First-principles data

Q: What does transition-state theory on optB88-vdW//r²SCAN+rVV10 (no better than guessing on published processes) give for the initial uptake of tricarbonyl(2,3-dimethylbutadiene)ruthenium after the inhibitor 3-hexyne (100 Pa; a layer with a one-molecule gap in each cell wherever it stays) on adsorbate-free Ru(0001) against non-crystalline Si3N4 with 4.3 NH2 and 4.3 NH per square nanometre (precursor partial pressure 10 Pa) (remark: r2SCAN+rVV10 missed its lab check on sticking probabilities; first steps on ideal surfaces, not a film's selectivity; one patch of a glass that a learned potential made; the slab has a lower form; this approach missed its lab check on selectivity; uptake on Ru(0001) is rough)?
A: The orders of magnitude by which uptake on Ru(0001) is faster than on Si3N4 at 150 °C is -3.0, the orders of magnitude by which uptake on Ru(0001) is faster than on Si3N4 at 250 °C is -2.9 and the orders of magnitude by which uptake on Ru(0001) is faster than on Si3N4 at 350 °C is -2.8.